{"formula": "cubic Cd2Pt", "sg": "Fm-3m", "case": "lattice fixed to that of PtGa2", "xc": "GGA-PBE", "mean density of states in a window of roughly ±0.2 eV centred on EF [states/eV per atom]": 0.314, "mean Fermi speed [10⁵ m/s]": 10.63}
{"formula": "monoclinic Al2InN3", "sg": "Cc", "xc": "HSE06@PBE", "calculated direct band gap [eV]": 3.223}